DFT results

[DFT (r2SCAN)] ordered HgSe0.25S0.75 (Amm2, No. 38): highest Gamma-point phonon wavenumber of the calculated cell = 274.7 cm-1, ΔH_mix relative to HgS (P42/mnm) and HgSe (P42/mnm) = 4.239 meV/atom